Computed values

TiCo2Pt (P4/mmm)
functional: r²SCAN
ΔH_f: -0.49 eV atom⁻¹

2H-zinc sulphide
functional: PBE
ΔH_f: -0.82 eV atom⁻¹
experiment: ZnS (F-43m): formation enthalpy = -205.98 kJ/mol, or -1.0674 eV/atom (298 K, more stable of two crystalline forms)

Pd3KSi (Pm-3m)
functional: PBE
ΔH_f: -0.17 eV atom⁻¹

Ir4HfLu3 (Im-3m)
functional: PBE
ΔH_f: -0.88 eV atom⁻¹

MnOF2·2H2O (C2/m)
functional: r²SCAN+rVV10
ΔH_f: -1.59 eV atom⁻¹

Pt7Li (Fm-3m)
functional: r²SCAN
ΔH_f: -0.27 eV atom⁻¹

UO2Cl (Cmcm)
functional: PBEsol
ΔH_f: -2.74 eV atom⁻¹
experiment: UO2Cl (phase not stated): formation enthalpy = -1171.1 kJ/mol (298.15 K)

marshite (copper iodide)
functional: r²SCAN+rVV10
ΔH_f: -0.17 eV atom⁻¹
experiment: formation enthalpy = -0.351 eV/atom (298.15 K)

Ca2ErRh2 (Immm)
functional: r²SCAN
ΔH_f: -0.54 eV atom⁻¹

ThP2 (Pnma)
functional: r²SCAN
ΔH_f: -1.05 eV atom⁻¹

RhLa2AsTe (P63/mmc)
functional: PBE
ΔH_f: -1.43 eV atom⁻¹

Sr2PCl (C2/m)
functional: r²SCAN
ΔH_f: -1.96 eV atom⁻¹